Formula  Case  Method  Remark  Result
bare W(110)  surface W atom (bonded to 10 W, and to W of the adsorbate; level with the adsorbate-free surface's top heavy atom; one of 2 alike) beside the adsorbed product of the step WF4* → WF3* + F* (earlier: WF6 dissociates at its bond to F, then the fragment gives F to the face), coverage 0.88 per nm²  r²SCAN ΔSCF on r²SCAN+rVV10 geometries  its lab check passed, but had no case like this; the product may have lower forms  core-level W 4f7/2 binding energy (from the Fermi level, calibrated to one measured line) 30.98 eV; core-level W 4f7/2 binding-energy shift (relative to the substrate's own line) -0.41 eV; initial-state part of the W 4f7/2 shift (relative to the substrate's own line) -0.39 eV; final-state (screening) part of the W 4f7/2 shift (relative to the substrate's own line) -0.02 eV
(101)-oriented α-cristobalite SiO<sub>2</sub> with a single-silanol surface concentration of 4.9 × 10¹⁴ cm⁻²  W atom (in Cl3HW; bonded to H and 3 Cl, and to 2 O of the surface) of the adsorbed product of the step O-WCl4* + AlHMe2 → O-WHCl3* + AlMe2Cl (earlier: WCl5 binds at O-H and loses Cl as HCl), coverage = 0.61/nm2  HSE06 ΔSCF on r²SCAN+rVV10 geometries  its lab check passed, but had no case like this; its calibration, in a metal, may not carry over; the product may have lower forms; less sure, as electrons probably drifted into a level that the hole pulls down; about the mean of a spin-split line; less sure for a transition metal in a compound  core-level W 4f7/2 binding energy (from the vacuum level of the adsorbate-free surface, calibrated to one measured line) 40.82 eV